Calculated properties

When RuZn7 in Fm-3m is calculated with DFT-r2SCAN, the average net Bader charge per Ru atom is -0.57 e and the average net Bader charge per Zn atom is 0.08 e. We ran DFT-r2SCAN on La2RhZn in P2/m and found that its average net Bader charge per La atom is 1.22 e, its average net Bader charge per Rh atom is -1.50 e and its average net Bader charge per Zn atom is -0.95 e. When Cs2KRuF6 in Fm-3m is calculated with DFT-r2SCAN, the average net Bader charge per Cs atom is 0.92 e, the average net Bader charge per K atom is 0.89 e, the average net Bader charge per Ru atom is 1.78 e and the average net Bader charge per F atom is -0.75 e. We ran DFT-r2SCAN on cubic CuCr₄TiSe₈ in F4̄3m, cubic and found that its average net Bader charge per Cu atom is 0.48 e, its average net Bader charge per Cr atom is 1.25 e, its average net Bader charge per Ti atom is 1.58 e and its average net Bader charge per Se atom is -0.88 e. When hexagonal DyAgSi in P6̄2m, hexagonal is calculated with DFT-r2SCAN, the average net Bader charge per Dy atom is 1.56 e, the average net Bader charge per Ag atom is -0.49 e and the average net Bader charge per Si atom is -1.07 e. When monoclinic Cu(IO₃)₂ in P2₁/m, monoclinic is calculated with r2SCAN+rVV10, the average net Bader charge per Cu atom is 1.31 e, the average net Bader charge per I atom is 2.70 e and the average net Bader charge per O atom is -1.12 e. When orthorhombic In₃O₂F₅ in Pnma, orthorhombic is calculated with DFT-r2SCAN, the average net Bader charge per In atom is 2.13 e, the average net Bader charge per O atom is -1.26 e and the average net Bader charge per F atom is -0.77 e. When monoclinic Tl₂AgU₂S₆ in C2/m, monoclinic is calculated with r2SCAN+rVV10, the average net Bader charge per Tl atom is 0.64 e, the average net Bader charge per Ag atom is 0.50 e, the average net Bader charge per U atom is 2.14 e and the average net Bader charge per S atom is -1.01 e. When C14H21N3OS in P-1 is calculated with r2SCAN+rVV10, the average net Bader charge per C atom is 0.15 e, the average net Bader charge per H atom is 0.11 e, the average net Bader charge per O atom is -1.26 e, the average net Bader charge per N atom is -1.02 e and the average net Bader charge per S atom is -0.12 e. We ran DFT-r2SCAN on orthorhombic La₂RhIrSn₄ in Amm2, orthorhombic and found that its average net Bader charge per La atom is 1.56 e, its average net Bader charge per Rh atom is -1.17 e, its average net Bader charge per Ir atom is -1.53 e and its average net Bader charge per Sn atom is -0.10 e. We ran DFT-r2SCAN on Mg2Al17 in R-3m and found that its average net Bader charge per Mg atom is 1.50 e and its average net Bader charge per Al atom is -0.18 e. We ran DFT-r2SCAN on tetragonal Nb₃Mn₂Ru in P4/mmm, tetragonal and found that its average net Bader charge per Nb atom is 0.87 e, its average net Bader charge per Mn atom is -0.69 e and its average net Bader charge per Ru atom is -1.21 e. When hexagonal MnRuIr₆ in P6̄m2, hexagonal is calculated with DFT-r2SCAN, the average net Bader charge per Mn atom is 1.01 e, the average net Bader charge per Ru atom is 0.37 e and the average net Bader charge per Ir atom is -0.23 e. We ran r2SCAN+rVV10 on hexagonal LiCaBi in P6̄2m, hexagonal and found that its average net Bader charge per Li atom is 0.86 e, its average net Bader charge per Ca atom is 1.38 e and its average net Bader charge per Bi atom is -2.24 e. When monoclinic SrHg₂Sn₂ in C2/m, monoclinic is calculated with DFT-r2SCAN, the average net Bader charge per Sr atom is 1.43 e, the average net Bader charge per Hg atom is -0.55 e and the average net Bader charge per Sn atom is -0.16 e. We ran DFT-r2SCAN on triclinic Zn₂P₂O₇ in P1̄, triclinic and found that its average net Bader charge per Zn atom is 1.46 e, its average net Bader charge per P atom is 3.90 e and its average net Bader charge per O atom is -1.53 e. When Ag2ReCl7 in C2/c is calculated with r2SCAN+rVV10, the average net Bader charge per Ag atom is 0.69 e, the average net Bader charge per Re atom is 1.88 e and the average net Bader charge per Cl atom is -0.47 e. When La2MgIn in Pmmm is calculated with DFT-r2SCAN, the average net Bader charge per La atom is 0.90 e, the average net Bader charge per Mg atom is -0.31 e and the average net Bader charge per In atom is -1.49 e. We ran DFT-r2SCAN on tetragonal BaAuIn₅ in P4/mmm, tetragonal and found that its average net Bader charge per Ba atom is 1.05 e, its average net Bader charge per Au atom is -1.10 e and its average net Bader charge per In atom is 0.01 e. We ran DFT-r2SCAN on rhombohedral BaCaMg₁₇ in R3m, rhombohedral and found that its average net Bader charge per Ba atom is 1.03 e and its average net Bader charge per Ca atom is 1.34 e. We ran r2SCAN+rVV10 on C16H38Br2N2O2 in P-1 and found that its average net Bader charge per C atom is 0.12 e, its average net Bader charge per H atom is 0.11 e, its average net Bader charge per O atom is -1.23 e, its average net Bader charge per N atom is -1.02 e and its average net Bader charge per Br atom is -0.74 e. When tetragonal Y₂RuGa₈ in P4/mmm, tetragonal is calculated with DFT-r2SCAN, the average net Bader charge per Y atom is 1.50 e, the average net Bader charge per Ru atom is -0.99 e and the average net Bader charge per Ga atom is -0.25 e. We ran r2SCAN+U on T′-La₄Ni₃O₈ and found that its average net Bader charge per La atom is 2.08 e, its average net Bader charge per Ni atom is 0.81 e and its average net Bader charge per O atom is -1.35 e. We ran r2SCAN+U on Ni3Mn2Cr(PO4)6 in P1 and found that its average net Bader charge per Ni atom is 1.54 e, its average net Bader charge per Mn atom is 1.92 e, its average net Bader charge per Cr atom is 2.16 e, its average net Bader charge per P atom is 3.89 e and its average net Bader charge per O atom is -1.42 e. When scheelite ErCrO₄ is calculated with r2SCAN+U, the average net Bader charge per Er atom is 2.28 e, the average net Bader charge per Cr atom is 2.15 e and the average net Bader charge per O atom is -1.11 e. When Sr8Au2N in C2/m is calculated with r2SCAN+rVV10, the average net Bader charge per Sr atom is 0.83 e, the average net Bader charge per Au atom is -2.31 e and the average net Bader charge per N atom is -2.06 e. We ran DFT-r2SCAN on orthorhombic KLaF₄ in Pnma, orthorhombic and found that its average net Bader charge per K atom is 0.89 e, its average net Bader charge per La atom is 2.37 e and its average net Bader charge per F atom is -0.82 e. We ran r2SCAN+rVV10 on rhombohedral NaInCl₃ in R3, rhombohedral and found that its average net Bader charge per Na atom is 0.89 e, its average net Bader charge per In atom is 1.28 e and its average net Bader charge per Cl atom is -0.72 e. We ran DFT-r2SCAN on tetragonal CuAu₆Zn in P4/mmm, tetragonal and found that its average net Bader charge per Cu atom is 0.41 e, its average net Bader charge per Au atom is -0.19 e and its average net Bader charge per Zn atom is 0.71 e. We ran DFT-r2SCAN on tetragonal MgPt₆Ge in P4/mmm, tetragonal and found that its average net Bader charge per Mg atom is 1.66 e, its average net Bader charge per Pt atom is -0.41 e and its average net Bader charge per Ge atom is 0.80 e. We ran DFT-r2SCAN on tetragonal ZrCu₄Zn₅ in P4/mmm, tetragonal and found that its average net Bader charge per Zr atom is 1.01 e, its average net Bader charge per Cu atom is -0.19 e and its average net Bader charge per Zn atom is -0.05 e. We ran r2SCAN+rVV10 on monoclinic CoPdSe₄ in P2/m, monoclinic and found that its average net Bader charge per Co atom is 0.55 e, its average net Bader charge per Pd atom is 0.26 e and its average net Bader charge per Se atom is -0.20 e.